DFT results

the reaction MoF5(g) + 17/8 Si2H6(g) → MoSi2(s) + 1/4 SiF4(g) + 2 SiF2(g) + 51/8 H2(g) was studied in r2SCAN+rVV10//rev-vdW-DF2 (remark: this method missed its lab check, putting depositions too far uphill), where its reaction energy (electronic) equals -4.35 eV, its free energy change of the reaction at 200 °C, 1 bar of each gas equals -7.42 eV, its free energy change of the reaction at 300 °C, 1 bar of each gas equals -7.99 eV and its free energy change of the reaction at 400 °C, 1 bar of each gas equals -8.57 eV. the reaction TiCpCl3(g) + 7/2 SiH2Cl2(g) → TiSi2(s) + 3/2 SiCl2(g) + 5/2 C2H2(g) + 7 HCl(g) was studied in optB88-vdW//rev-vdW-DF2 (remark: this method missed its lab check, putting depositions too far uphill), where its reaction energy (electronic) equals 13.87 eV, its free energy change of the reaction at 200 °C, 1 bar of each gas equals 9.03 eV, its free energy change of the reaction at 300 °C, 1 bar of each gas equals 8.12 eV and its free energy change of the reaction at 400 °C, 1 bar of each gas equals 7.20 eV. the reaction ZrBr4(g) + 4 SiH3N(CH3)2(g) → ZrSi2(s) + 4 CH3NCH2(g) + 2 SiBr2(g) + 8 H2(g), per ZrBr4 consumed was studied in RPBE//rev-vdW-DF2 (remark: this method missed its lab check, putting depositions too far uphill), where its reaction energy (electronic) equals 8.12 eV, its free energy change of the reaction at 200 °C, 1 bar of each gas equals 1.69 eV, its free energy change of the reaction at 300 °C, 1 bar of each gas equals 0.57 eV and its free energy change of the reaction at 400 °C, 1 bar of each gas equals -0.57 eV. the reaction Mo(CH2CHCH2)Cp(CO)2(g) + 16/3 O3(g) → Mo(s) + 8 CO2(g) + 2 CO(g) + 5 H2(g) was studied in RPBE//rev-vdW-DF2 (remark: this method missed its lab check, putting depositions too far uphill), where its reaction energy (electronic) equals -37.79 eV, its free energy change of the reaction at 200 °C, 1 bar of each gas equals -43.86 eV, its free energy change of the reaction at 300 °C, 1 bar of each gas equals -44.97 eV and its free energy change of the reaction at 400 °C, 1 bar of each gas equals -46.08 eV. the reaction Ir(C2H4)2(acac)(g) + 7/2 O2(g) → Ir(s) + 9 CO(g) + 15/2 H2(g) (acac: acetylacetonate) was studied in r2SCAN+rVV10//rev-vdW-DF2 (remark: this method missed its lab check, putting depositions too far uphill), where its reaction energy (electronic) equals -1.38 eV, its free energy change of the reaction at 200 °C, 1 bar of each gas equals -11.29 eV, its free energy change of the reaction at 300 °C, 1 bar of each gas equals -12.97 eV and its free energy change of the reaction at 400 °C, 1 bar of each gas equals -14.65 eV. Within RPBE//rev-vdW-DF2, the reaction WBr5(g) + 5/2 chd(g) → W(s) + 5/2 C6H6(g) + 5 HBr(g) (chd: 1,3-cyclohexadiene) (remark: this method missed its lab check, putting depositions too far uphill) is found to have a reaction energy (electronic) of 0.10 eV, a free energy change of the reaction at 200 °C, 1 bar of each gas of -2.85 eV, a free energy change of the reaction at 300 °C, 1 bar of each gas of -3.35 eV and a free energy change of the reaction at 400 °C, 1 bar of each gas of -3.85 eV. Within optB88-vdW//rev-vdW-DF2, the reaction Pt(CH3)3Cp(g) + 5 chd(g) → Pt(s) + 5 C6H6(g) + CpH(g) + 3 H2(g) + 3 CH4(g) (chd: 1,3-cyclohexadiene) (remark: this method missed its lab check, putting depositions too far uphill) is found to have a reaction energy (electronic) of -4.45 eV, a free energy change of the reaction at 200 °C, 1 bar of each gas of -8.51 eV, a free energy change of the reaction at 300 °C, 1 bar of each gas of -9.19 eV and a free energy change of the reaction at 400 °C, 1 bar of each gas of -9.88 eV. Within RPBE//rev-vdW-DF2, the reaction Cu(P(CH3)3)Cp(g) + 1/2 HCOOH(g) → Cu(s) + CpH(g) + P(CH3)3(g) + 1/2 CO2(g) (remark: this method missed its lab check, putting depositions too far uphill) is found to have a reaction energy (electronic) of -0.43 eV, a free energy change of the reaction at 200 °C, 1 bar of each gas of -1.09 eV, a free energy change of the reaction at 300 °C, 1 bar of each gas of -1.21 eV and a free energy change of the reaction at 400 °C, 1 bar of each gas of -1.32 eV.